compound  space group  case  theory  remark  result
a-Al$_2$O$_3$ (7.2 OH/nm²)  -  reaction SiMe2(NMe2)2 → SiMe2(NMe2)* + NMe2* (SiMe2(NMe2)2 = bis(dimethylamino)dimethylsilane), supercell area of 1.11 nm²  HSE06-D3(BJ)//r2SCAN+rVV10  not checked against measurements; a product has no bond to the surface, and might desorb; one patch of a glass that a learned potential made; other bonds change too; the slab has a lower form  ΔE, separated reactants → adsorbed products, annealed surface -1.59 eV
diamond cubic Si  Fd-3m  interstitial B, in the lowest form on its migration path  r2SCAN  this method missed its lab check  ΔV$_{rel}$ (q = -1, E$_F$ = E$_V$) 0.7 Å^3; ΔV$_{rel}$ (q = -1, E$_F$ = E$_C$) 3.5 Å^3
lanthanum-doped Al$_{0.67}$Sc$_{0.33}$N, hexagonal BN-like polymorph with planarity enforced, 8.33% cation-site doping  -  wz (0001) in-plane lattice, ε$_∥$ = -2%, 1 SQS, Al$_{28}$Sc$_{16}$La$_4$N$_{48}$  r2SCAN+rVV10  -  volume per cation site 21.82 Å^3; lattice constant ratio (c/a) 1.451; average in-plane stress (positive = tensile, negative = compressive) -28.7 GPa
β-Ga$_2$O$_3$  -  point defect Ba$_{\mathrm{Ga}}$, Wyckoff letter i, multiplicity 4, bonded to 4 O, mean bond length 1.85 Å  r2SCAN  -  d$_{NN}$(Ba–O) at q = +2 2.47 Å; Δr(Ba) from the lattice site, q = +2 1.11 Å; d$_{NN}$(Ba–O) at q = 0 2.31 Å; Δr(Ba) from the lattice site, q = 0 0.19 Å; d$_{NN}$(Ba–O) at q = -1 2.32 Å; Δr(Ba) from the lattice site, q = -1 0.20 Å